DFT results

r2SCAN meta-GGA run on Bi8In4Nb3ReO28 (No. 1) (remark: the magnetic order is undecided) finished: magnetic moment per atom = 0.0 μ_B/atom